Calculated properties

* amorphous InGaZnO_x (In/Ga/Zn molar ratio 1/3/2), 36 Ga atoms, defect-free, quenched sample 1: r2SCAN meta-GGA (remark: not checked against measurements; a learned potential made the glass) standard deviation over atoms of the initial-state Ga 1s shift 0.23 eV, lowest initial-state Ga 1s binding-energy shift (relative to their mean) -0.51 eV, highest initial-state Ga 1s binding-energy shift (relative to their mean) 0.39 eV
* Ir(C2H4)2 adsorbed on Si-terminated IrSi(011) (axes b < a < c): r2SCAN+rVV10//rev-vdW-DF2 (remark: the same calculation in rev-vdW-DF2 missed its lab check) formation energy (against Ir(s), CH4(g) and H2(g)) 2.92 eV
* α-quartz SiO2, C_Si, in its lowest form at each charge: DD-r2SCAN (remark: not checked against measurements) relaxation volume (charge +1, Fermi level at the valence band top) -15.3 Å³, relaxation volume (charge +1, Fermi level at the conduction band bottom) 5.3 Å³
* amorphous In-Zn mixed oxide with a molar In-to-Zn ratio of 2:1, Zn atom (bonded to 4 O; 2.76 Å from the defect) (the lower in shift of 2 such) at an O vacancy holding two H (charge +2; as one H on metal and a hydroxyl; the missing O was bonded to 2 In and 2 Zn; nearest metals In at 2.0 Å, Zn at 2.1 Å, In at 2.7 Å, Zn at 3.3 Å and Zn at 3.4 Å): r2SCAN meta-GGA (remark: not checked against measurements; a learned potential made the glass; without the cell's charged background, about 0.2 eV higher per unit of positive charge; with the core hole its sign may differ) initial-state Zn 1s binding-energy shift (relative to its element's mean in the defect-free film) 0.31 eV, initial-state Zn 1s binding-energy shift (relative to the same atom without the defect) 0.40 eV
* the reaction C6H6* + O* → cyclo[CCHCHCHCHCH]* + OH* on Rh(111): rev-vdW-DF2 (remark: not checked against measurements) reaction energy (each species adsorbed separately) 0.92 eV
* reaction MoCl(CO)5(g) + e⁻ → Mo(CO)5(g) + Cl⁻(g): r2SCAN-D4//ωB97X-D3(BJ) (remark: not checked against measurements) thermochemical threshold energy at 0 K -1.00 eV
* Nb2N [P-31m], W migration by the interstitial mechanism: r2SCAN meta-GGA Bader charge of W (in the lowest state) -0.63 e, magnetic moment of W (in the lowest state) 0.0 μB, relaxation volume (in the lowest state) 21.5 Å³, shortest W-N distance (in the lowest state) 2.32 Å, shortest W-Nb distance (in the lowest state) 2.39 Å
* an isolated pair of neutral Kr and Cd atoms, lowest electronic state found: scalar-relativistic r2SCAN highest occupied orbital energy (1.3 Å apart) -3.60 eV, highest occupied orbital energy (1.4 Å apart) -3.64 eV, highest occupied orbital energy (1.5 Å apart) -3.69 eV, highest occupied orbital energy (1.6 Å apart) -3.76 eV, highest occupied orbital energy (1.8 Å apart) -3.95 eV, highest occupied orbital energy (2 Å apart) -4.19 eV
* sodium–cesium neutral-atom pair in isolation, lowest electronic state found, the interaction energy over the bare nuclei's repulsion: scalar-relativistic r2SCAN (remark: not checked against measurements) screening function (1.2 Å apart) 0.00730, screening function (1.3 Å apart) 0.00574, screening function (1.4 Å apart) 0.00453, screening function (1.5 Å apart) 0.00357, screening function (1.6 Å apart) 0.00279, screening function (1.8 Å apart) 0.00168
* the gas-phase dissociative ionization e⁻ + GaCl2(OH2) → GaCl2⁺ + H2O + 2 e⁻: B2GP-PLYP-D3(BJ)//ωB97X-D3(BJ) (remark: not checked against measurements) thermochemical threshold energy at 0 K 8.68 eV
* 4H-polytype SiC, (0001) surface with bilayer steps, remaining dangling bonds terminated by H, reaction SiCl3CH3(g) → SiCl2CH3* + Cl* (dissociative adsorption; SiCl2CH3 goes to the C atom and Cl to the Si atom) at an atom of a step's edge and the lower terrace's nearest (bare C and bare Si), 2.62 nm² cell: HSE06-D3(BJ)//r2SCAN+rVV10 (remark: r2SCAN+rVV10 missed its lab check on barriers) activation barrier (from the adsorbed state) 0.09 eV, transition-state energy (relative to the separated reactants) -0.78 eV, reverse barrier 2.01 eV, overall barrier (largest rise from any state to a later one) 0.09 eV
* gas-phase reaction Y(nPr)Cl2 → YCl2 + nPr: a collision-limit estimate on CCSD(T)//PBE0-D3(BJ) (remark: not checked against measurements) log10 of an upper bound on the high-pressure rate constant in s⁻¹ (200 °C) -11.8, log10 of an upper bound on the high-pressure rate constant in s⁻¹ (300 °C) -6.4, log10 of an upper bound on the high-pressure rate constant in s⁻¹ (400 °C) -2.5
* hydrogen–palladium neutral-atom pair in isolation, lowest electronic state found, relative to the separate atoms: scalar-relativistic ωB97M-V (remark: not checked against measurements) interaction energy (1.2 Å apart) -0.692 eV, interaction energy (1.3 Å apart) -1.608 eV
* W(110) (clean surface), reaction HfCp2Me2 → Hf(C5H5)2Me* + Me* (HfCp2Me2 = bis(cyclopentadienyl)dimethylhafnium) at a full inhibitor layer of butanal (bound by butanal → C4H7O* + ½ H2; 4.0 per nm²), 1.48 nm² cell, gas at 10 Pa: transition-state theory on rev-vdW-DF2//r2SCAN+rVV10 (remark: not checked against measurements; from a constrained structure, not a true saddle; other bonds change too; the inhibitors move aside, over an unknown barrier; the top may be a constrained point on the way into the layer; with estimated vibrations) Arrhenius activation energy of the reaction from the adsorbed state (250 °C) 0.33 eV, log10 of the rate constant of the reaction from the adsorbed state in s⁻¹ (250 °C) 8.8, log10 of the reaction probability per collision (250 °C) -5.9
* amorphous Al2O3 with 7.2 OH per nm², reaction [C4H10O3P]* + Mo(PhEt)2 → [C4H10O3P]Mo(PhEt)* + PhEt (Mo(PhEt)2 = bis(ethylbenzene)molybdenum) at a full inhibitor layer of butylphosphonic acid (bound by BuPO3H2 + OH* → PC4H10O3* + H2O; 5.4 per nm²), less one molecule per cell,, 1.11 nm² cell, gas at 10 Pa: transition-state theory on rev-vdW-DF2//r2SCAN+rVV10 (remark: not checked against measurements; from a constrained structure, not a true saddle; one patch of a glass that a learned potential made; the products lie above the transition state; the reference layer relaxed to a lower form; the slab has a lower form; with estimated vibrations) log10 of the reaction probability per collision (250 °C) -24.8
* gas-phase reaction CoCp(CO)2 → CoCp(CO) + CO: a collision-limit estimate on CCSD(T)//PBE0-D3(BJ) (remark: not checked against measurements; a large T1 diagnostic) log10 of an upper bound on the high-pressure rate constant in s⁻¹ (200 °C) -1.0, log10 of an upper bound on the high-pressure rate constant in s⁻¹ (300 °C) 2.4, log10 of an upper bound on the high-pressure rate constant in s⁻¹ (400 °C) 4.8